Calculated properties

## Mg2Rh3Al5 (C2/c)
r2SCAN results
shortest Rh–Al bond length: 2.50 Å
shortest Mg–Al bond length: 2.77 Å

## HfTaCr (Imma)
r2SCAN results
nearest-neighbour spacing d(Cr–Cr): 2.62 Å
shortest Ta–Cr bond length: 2.65 Å
shortest Hf–Cr bond length: 3.06 Å

## Ti4Co5Zn (P4/mmm)
r2SCAN results
shortest Ti–Co bond length: 2.51 Å
shortest Co–Zn bond length: 2.54 Å

## Ba6CuAu3 (P2_1/m)
r2SCAN results
shortest Cu–Au bond length: 2.78 Å
nearest-neighbour spacing d(Au–Au): 3.01 Å
shortest Ba–Au bond length: 3.24 Å
shortest Ba–Cu bond length: 3.29 Å

## Sc3PtAu2 (P4/mmm)
r2SCAN results
shortest Sc–Pt bond length: 2.85 Å
shortest Sc–Au bond length: 2.92 Å

## NiPd2Se6 (C2/m)
r2SCAN+rVV10 results
shortest Ni–Se bond length: 2.38 Å
shortest Pd–Se bond length: 2.50 Å

## Ca2PdGa3 (P6_3/mmc)
r2SCAN results
shortest Pd–Ga bond length: 2.70 Å
shortest Ca–Ga bond length: 3.15 Å

## UO2 (Fm-3m)
r2SCAN+U results
shortest U–O bond length: 2.38 Å

## Rb2LiPuF6 (Fm-3m)
r2SCAN results
shortest Li–F bond length: 2.07 Å
shortest Pu–F bond length: 2.27 Å
shortest Rb–F bond length: 3.08 Å

## LaCoH4 (Cmcm)
r2SCAN results
shortest Co–H bond length: 1.66 Å
shortest La–H bond length: 2.42 Å

## Mg2Rh5InB2 (P4/mbm)
r2SCAN results
shortest Rh–B bond length: 2.13 Å
shortest Rh–In bond length: 2.69 Å
shortest Mg–B bond length: 2.70 Å

## Y2Rh5SnSi2 (P4/mbm)
r2SCAN results
shortest Rh–Si bond length: 2.41 Å
shortest Y–Si bond length: 2.80 Å
shortest Rh–Sn bond length: 2.84 Å

## NaInSnBr4 (P2_1/m)
r2SCAN+rVV10 results
shortest Sn–Br bond length: 2.71 Å
shortest Na–Br bond length: 2.74 Å
shortest In–Br bond length: 2.87 Å

## In2GaSnSe6 (C2/c)
r2SCAN+rVV10 results
shortest Ga–Se bond length: 2.43 Å
shortest In–Se bond length: 2.60 Å
shortest Sn–Se bond length: 2.84 Å

## PtAu2Zn (P4mm)
r2SCAN results
shortest Pt–Zn bond length: 2.60 Å
shortest Au–Zn bond length: 2.76 Å
nearest-neighbour spacing d(Au–Au): 2.88 Å

## Na4PtO4 (C2/m)
r2SCAN results
shortest Pt–O bond length: 1.90 Å
shortest Na–O bond length: 2.25 Å